PBEsol+DMFT run on tetragonal AgNiCr₂ in P4/mmm finished: largest lasting moment of a d shell in the paramagnet = 3.518 μB, largest instantaneous moment of a d shell = 3.768 μB